Computed values

Task: estimate the ωB97X-D3(BJ) result for the gas-phase ligand exchange Co(acac)2 + SiH(CH3)3 → CoH(acac) + Si(CH3)3(OC(CH3)(CHC(CH3)(O))) (acac: acetylacetonate).
Answer: Co-O distance (reacting bond in the first reactant) 1.95 Å, Co-O Mayer bond order (reacting bond in the first reactant) 0.97, Hirshfeld charge on the Co in the first reactant 0.43 e, Si-H distance (reacting bond in the second reactant) 1.49 Å, Si-H Mayer bond order (reacting bond in the second reactant) 0.94 and Hirshfeld charge on the Si in the second reactant 0.36 e